DFT results

InGaZnO$_{4}$ (amorphous, low density, 5.53 g/cm³), O atom (bonded to 3 In; 2.89 Å from the defect) at an O vacancy (charge +2; the missing O was bonded to 3 In and 1 Ga; nearest metals Ga at 2.1 Å, In at 2.3 Å, In at 2.6 Å, In at 2.6 Å and Ga at 3.3 Å) / HSE06 on r2SCAN geometries (remark: such values missed their lab check; a learned potential made the glass; includes a lasting rearrangement of the glass) / ¹⁷O C_Q: 2.83 MHz
hydroxylated (101) surface of α-cristobalite SiO$_{2}$, 4.9 OH nm⁻², all single silanols, reaction O-AlMe(OiPr)* + H2O → O-Al(OH)(OiPr)* + CH4 (co-reactant's ligand exchange; following O-H* + AlMe2(OiPr) → O-AlMe(OiPr)* + CH4; the grafted Al is bonded to one O and one OH of the surface), 1.63 nm² supercell / RPBE//r2SCAN+rVV10 (remark: r2SCAN+rVV10 missed its lab check on barriers; a lower path may exist) / energy barrier measured from the adsorbed state: 1.19 eV / transition-state energy relative to the separated reactants: 0.72 eV / ΔE‡_rev (adsorbed products): 1.99 eV